Calculated properties

1. •Ga≡N3 defect near the interface of SiO2 on polar-face Al0.25Ga0.75N, 0.6 Å into the Al0.25Ga0.75N from interface 1, the metal face, (0001), of Al0.25Ga0.75N against SiO2, total charge 0, reaction: Ga• + H2O → Ga-OH + H: r2SCAN+rVV10 (remark: one path at one site in one model; the released atom ends up bonded, not free; may include a change elsewhere in the stack; the products have a lower arrangement; not checked against measurements) EFS relative to neutral DB + H2O(g) -0.18 eV
2. a Ga dangling bond (backed by two As and one O) near the interface of Al2O3 on cation-terminated In0.5Ga0.5As(001), 0.5 Å into the In0.5Ga0.5As from interface 2, the lower cation-terminated (001) face of In0.5Ga0.5As against Al2O3, total charge 0, reaction: Ga• + H2O → Ga-OH + H: DFT-HSE06 (remark: one path at one site in one model; the released atom ends up bonded, not free; the products have a lower arrangement; not checked against measurements) EFS relative to neutral DB + H2O(g) 0.46 eV
3. germanium dangling bond with two Si back-bonds and one Ge back-bond near the SiO2/Si0.5Ge0.5(001) interface, Si0.5Ge0.5 relaxed, 0.9 Å into the Si0.5Ge0.5 from interface 1, total charge 0, reaction: Ge• + H2O → Ge-OH + H: HISS (remark: one path at one site in one model; the released atom ends up bonded, not free; the products have a lower arrangement; not checked against measurements) EFS relative to neutral DB + H2O(g) 0.68 eV
4. Ga DB (As_2O back-bonded) near Al2O3/GaAs(001) with Ga termination, 0.8 Å into the GaAs from interface 1, the upper cation-terminated (001) face of GaAs against Al2O3, total charge 0, reaction: Ga• + H2O → Ga-OH + H: LC-ωPBE (remark: one path at one site in one model; the released atom ends up bonded, not free; an end point may not be fully relaxed; the products have a lower arrangement; not checked against measurements) EFS relative to neutral DB + H2O(g) 0.07 eV
5. Si dangling bond (backed by two O and one Ge) near the interface of SiO2 on Ge(001), 1.1 Å into the amorphous SiO2 from interface 2, total charge 0, reaction: Si• + H2O → Si-OH + H: RPBE (remark: one path at one site in one model; the released atom ends up bonded, not free; not checked against measurements) EFS relative to neutral DB + H2O(g) -0.06 eV
6. a Si dangling bond (backed by three C) near the interface of Al2O3 on 4H-SiC(0001), 0.8 Å into the 4H-SiC from interface 1, the Si face, (0001), of 4H-SiC against Al2O3, total charge 0, reaction: Si• + H2O → Si-OH + H: DFT-HSE06 (remark: one path at one site in one model; an end point may not be fully relaxed; the path dips below its end; not checked against measurements) EFS relative to neutral DB + H2O(g) -0.31 eV
7. •Si≡(Ge,O,Si) dangling bond near the interface of the HfO2/SiO2/Si0.5Ge0.5(001) stack with the Si0.5Ge0.5 strained to Si, 0.7 Å into the Si0.5Ge0.5 from interface 1, the upper (001) face of Si0.5Ge0.5 against SiO2, total charge 0, reaction: Si• + H2O → Si-OH + H: DFT-HSE06 (remark: one path at one site in one model; the released atom ends up bonded, not free; the products have a lower arrangement; not checked against measurements) EFS relative to neutral DB + H2O(g) -0.25 eV
8. Si-centred dangling bond with O₂Si back-bonds near the interface of SiO2 grown on Si(110), 1.4 Å into the amorphous SiO2 from interface 1, total charge 0, reaction: Si• + H2O → Si-OH + H: DFT-HSE06 (remark: one path at one site in one model; the released atom ends up bonded, not free; an end point may not be fully relaxed; not checked against measurements) EFS relative to neutral DB + H2O(g) -0.63 eV